Zn$_{2}$Cd$_{3}$Mg$_{3}$O$_{8}$ [C2/m], neutral point defect Cd$_\text{Zn}$, supercell size: 32 atoms, reference: pure elements by r2SCAN => formation energy 0.88 eV
chalcopyrite GaCuS$_{2}$, point defect I$_\text{S}$, substituted fraction x = 1/16 by HSE06 => calculated largest energy gap near the Fermi level 1.619 eV, calculated occupied-unoccupied gap 0.000 eV; vs measured: undoped GaCuS2 (chalcopyrite, I-42d): band gap = 2.4 eV (300 K)